First-principles data

2H-AlN, Sc on the Al site adjacent to Zr on the Al site, charge -1, spin 1, about Cs symmetry, nucleus: Al with 4 N at 1.83 to 1.90 Å, 3.24 Å from the atom with the most spin, mean of 2 alike
functional: DFT-HSE06
remark: the sign means little, as η is near 1
quadrupole coupling eQVzz/h of ²⁷Al: -3.04 MHz
field-gradient asymmetry η: 0.97

protolytic elimination of HCl from Sc(OH)Cl2 + H2O to form Sc(OH)2Cl in the gas phase
functional: PBE0-D3(BJ)//ωB97X-D3(BJ)
remark: the same calculation in ωB97M-V missed its lab check on transition metals' reaction enthalpies
reaction enthalpy at 298 K: 39.7 kJ/mol

SiHCl3 adsorbed on bare wurtzite ZnO(10-10), coverage 0.75 per nm², intact
functional: r2SCAN+rVV10
remark: at best metastable, as a reacted form is lower in r2SCAN+rVV10
net Bader charge on the adsorbate: 0.26 e
vacuum level shift on adsorption: 0.35 eV

otherwise H-terminated Si(001)-2×1, band of the bend of SiH bonded to three Si (2 modes per cell) at the reacting site after the step H2O(g) → OH* + H* (at the two atoms of one dimer (bare Si and bare Ge)), A_cell = 2.4 nm²
functional: r2SCAN+rVV10
remark: not checked against measurements; the product may have lower forms
infrared intensity (per cell, field normal to the surface): 0.1 km/mol

polar orthorhombic (Pca21) ZrO2 with Eu on 12.5% of the cation sites and compensating vacancies on 3.12% of the O sites, stress-free, one quasi-random Zr28Eu4O62 cell, uniform polarization reversal through the tetragonal structure
functional: r2SCAN+rVV10
remark: not checked against measurements; a more distorted form of the stress-free polar phase is lower; the tetragonal structure is distorted; the reversed state isn't stable
barrier to reach the tetragonal phase: 5.7 meV per formula unit

Ge–Ge bond rupture on OH⁻ attack in aqueous medium (germanium represented by the cluster GeH2(GeH3)–GeH3), adduct-free direct pathway, 1 M etchant, 2 added explicit waters
functional: PBE0-D3(BJ)/SMD//B3LYP-D4
remark: this method missed its lab check; the change with temperature is unreliable; ωB97M-V's barriers for Ge and SiGe are far above those from measured etch rates
log10 of the Eyring rate per bond in s⁻¹ (80 °C, 1 mol/L of etchant): -2.2

the reaction cyclo[C(CH2O)CHCHCHCH]* + O* → cyclo[C(CHO)CHCHCHCH]* + OH* on Ir(100)
functional: rev-vdW-DF2
remark: this method missed its lab check
activation barrier from the separately adsorbed reactants: 1.25 eV

a-InGaZnO (In:Ga:Zn = 1:3:6), O atom (neighbours Zn at 2.04 Å (which has 5 O), Zn at 2.07 Å (4 O), In at 2.08 Å (5 O), Zn at 2.15 Å (4 O); 2.41 Å from the defect) at an O vacancy (charge +2; the missing O was bonded to 1 In and 3 Zn; nearest metals Zn at 2.2 Å, Zn at 2.2 Å, Zn at 2.3 Å, In at 2.4 Å and Zn at 3.0 Å)
functional: r2SCAN ΔSCF
remark: not checked against measurements; a learned potential made the glass; includes a lasting rearrangement of the glass; without the cell's charged background, about 0.2 eV higher per unit of positive charge
core-level O 1s binding-energy shift (relative to its element's mean in the defect-free film): 0.02 eV

GaAlAs2 in the P-4m2 structure with 6.25% substitution of Al by Si (6.8×10²⁰ cm⁻³), periodically doped ordered alloy, neutral impurities, r2SCAN cell parameters from before doping, excluding SOC
functional: DFT-r2SCAN
remark: not checked against measurements
Fermi level above the conduction band edge (undoped host with as many electrons in rigid bands): 0.440 eV
density of states at the Fermi level (undoped host with as many electrons in rigid bands): 5e+21 per eV per cm³

HfZrO4 (P21), Re on Zr's site, an ordered alloy, with the pure elements as reservoirs
functional: DFT-HSE06
remark: a hybrid suits this metal reservoir poorly; not checked against measurements
formation energy with Fermi level at valence band top (charge -1): 12.09 eV
formation energy with Fermi level at valence band top (charge -2): 16.97 eV
formation energy with Fermi level at valence band top (charge -3): 21.86 eV
formation energy with Fermi level at valence band top (charge -4): 26.81 eV

the gas-phase protolysis WO2Cl2 + PH3 → WO2(PH2)Cl + HCl
functional: PBE0-D3(BJ)//ωB97X-D3(BJ)
remark: the same calculation in ωB97M-V missed its lab check on transition metals' reaction enthalpies
reaction enthalpy at 298 K: 76.4 kJ/mol

a free-standing (101) film of 8 cation layers cut from polar orthorhombic (Pca21) ZrO2, polar axis c, 1×2 cell, with 1 × (O²⁻ added on the positive face and O²⁻ taken off on the negative face) per 74 Å² cell
functional: r2SCAN+rVV10
remark: not checked against measurements
change from the bulk in the spacing between cation layers 1 and 2 (counted from the polarization's positive face): -11.8 %
change from the bulk in the spacing between cation layers 2 and 3 (counted from the polarization's positive face): 5.0 %
change from the bulk in the spacing between cation layers 3 and 4 (counted from the polarization's positive face): -4.0 %
change from the bulk in the spacing between cation layers 4 and 5 (counted from the polarization's positive face): 0.0 %
change from the bulk in the spacing between cation layers 5 and 6 (counted from the polarization's positive face): -0.1 %

isolated Fe adatom on Mg(0001)
functional: DFT-PBEsol
remark: the same calculation in r2SCAN+rVV10 missed its lab check on barriers
hopping diffusion barrier in the easiest direction: 0.061 eV

TS3 for Zr–O bond cleavage in Zr(OH)F2-OZr(OH)3 (ZrO2 cluster model) by aqueous HF2⁻, 3 further explicit waters, etchant at 1 mol/L, a path on which the metal first binds the new group; at this point: Zr-O breaks
functional: B3LYP-D4/C-PCM
Zr-O distance (bond to the leaving group): 2.956 Å
magnitude of the imaginary frequency: 77 cm-1

aqueous reaction Si(OH)3-OH + HF2⁻ (Si–O bond scission), 4 additional explicit H₂O, etchant at 1 mol L⁻¹, associative reaction path
functional: LC-ωPBE-D3(BJ)/SMD//B3LYP-D4
remark: this method missed its lab check; in ωB97M-V/SMD it lies below a neighboring minimum, so is no barrier from that side
Gibbs energy of the second transition state relative to the separated reactants (H transfer, 25 °C): 32.7 kJ/mol

ZrB2 (No. 191), solute Pd atoms, rich limits from the elemental reference phases or the onset of spontaneous vacancy formation, neglecting secondary compound phases
functional: RPBE on r2SCAN geometries
remark: not checked against measurements; may not be converged with the cell's size; this route is in doubt
equilibrium activation energy of diffusion as an interstitial, from its most stable site (Zr-rich): 8.32 eV
equilibrium activation energy of diffusion as an interstitial, from its most stable site (B-rich): 8.92 eV

a-InGaZnO (In:Ga:Zn = 2:1:3), In atom (bonded to 6 O; 3.21 Å from the defect) at an O vacancy holding two H (charge +2; as one H on metal and a hydroxyl; the missing O was bonded to 2 In and 2 Zn; nearest metals In at 2.1 Å, In at 2.2 Å, Zn at 2.6 Å, Zn at 3.1 Å and Zn at 3.2 Å)
functional: HSE06 on r2SCAN geometries
remark: such values missed their lab check, which had only other elements; a learned potential made the glass
quadrupole coupling C_Q of ¹¹⁵In: 288 MHz

alpha-cristobalite SiO2 (101) surface carrying 4.9 × 10¹⁴ single silanols/cm², band of the Si-O stretch of OH bonded to Si (mixed with the bend of OH bonded to Si; motion of the slab's own bonds; 8 modes per cell) at the reacting site after the step O-SiMe3* + AlCl3 → O-AlCl2* + SiMe3Cl (earlier: SiMe3(NMe2) binds at O-H and loses NMe2 as HNMe2), A_cell = 1.6 nm²
functional: r2SCAN+rVV10
remark: not checked against measurements; the product may have lower forms
infrared intensity (per cell, field normal to the surface): 560 km/mol

the reaction Ti(N(CH3)2)2Cl2* → Ti(N(CH3)2)2Cl* + Cl* on Al-terminated γ-TiAl(110) precovered with 7.3 CH3 per nm², 1.37 nm² cell
functional: rev-vdW-DF2
remark: this method missed its lab check on clean surfaces' barriers; the surface itself rearranges; the layer rearranges into a lower form than its reference; an adsorbed state may be short-lived; the barrier may be far too high, as the path may not begin at the reactant's lowest pose; counts from the reactant's rearranged layer
activation barrier from the adsorbed reactant: 0.68 eV

vapor-phase exchange reaction [Ni(acac)2] + SiH2I2 → [Ni(acac)I] + SiH2IOC(CH3)(CHC(CH3)(O)), acac: acetylacetonate
functional: ωB97X-D3(BJ)
Si-I distance (reacting bond in the second reactant): 2.41 Å
Si-I Mayer bond order (reacting bond in the second reactant): 1.18
Hirshfeld charge on the Si in the second reactant: 0.24 e

a-GaZnO (Ga:Zn = 1:2), O atom (neighbours Ga at 1.91 Å (which has 3 O), Zn at 1.94 Å (4 O), Zn at 2.00 Å (4 O), Zn at 2.00 Å (3 O); 2.5 Å from the defect) at an O vacancy holding one H (charge +1; as H on metal; the missing O was bonded to 1 Ga and 3 Zn; nearest metals Ga at 1.7 Å, Zn at 2.2 Å, Zn at 2.3 Å, Zn at 2.6 Å and Zn at 3.4 Å)
functional: LAK ΔSCF on r2SCAN geometries
remark: not checked against measurements; a learned potential made the glass; without the cell's charged background, about 0.2 eV higher per unit of positive charge
core-level O 1s binding-energy shift (relative to its element's mean in the defect-free film): 0.23 eV

Mo(110), with half a layer of O in threefold hollows (2×1), one impact of a neutral 50 eV Ar atom, incident along the normal, on a line that passes 0.97 Å from Mo 0.1 Å below the top and 1.70 Å from Mo at the top, slab at 0 K, at the moment of the greatest force on the projectile
functional: PBEsol on r2SCAN geometries
remark: not checked against measurements; one trajectory, not a mean
potential energy (relative to the slab at rest and the projectile far away): 23.14 eV

2H-MoS2, O on the S site adjacent to Se on the S site, 2H polytype, at the measured lattice, charge 0, atom: Se with 3 Mo at 2.51 to 2.54 Å, 5 S at 3.12 to 3.23 Å and 1 O at 3.19 Å, part of the defect
functional: PBEsol ΔSCF on r2SCAN geometries
remark: such values missed their lab check, which had only other elements
core-level Se 3d binding-energy shift (relative to Se on S's site at charge 0): -0.04 eV

a (111) superlattice of perovskite BaTiO3 and CaTiO3, 1 and 1 cation planes in turn, stress-free, space group R3
functional: r2SCAN+rVV10
remark: not checked against measurements
effective coordination number of Ca: 7.7
largest displacement of Ca from its ideal site: 0.32 Å
mean bond length of Ti: 1.947 Å
shortest bond of Ti: 1.876 Å
effective coordination number of Ti: 5.4
largest displacement of Ti from its ideal site: 0.19 Å